PBEsol run on Mg₃ZnO₄ (R3̄m, No. 166) finished: volume = 9 Å³ per atom
HSE06@PBE run on body-centered tetragonal zinc monoxide finished: calculated band gap = 2.6 eV [measured: ZnO (phase not stated): band gap = 3.37 eV (bulk literature value)]
r2SCAN run on PbSrTi₂O₆ (Fm3̄m, No. 225), cell parameters taken from BaSrTi₂O₆ finished: calculated band gap = 2.3 eV [measured: Pb0.5Sr0.5TiO3 (alloy): optical gap = 3.55 eV (film)]
MACE-MPA-0 (machine-learned potential) run on ZrCrN2 (P4/mmm) finished: bulk modulus = 218 GPa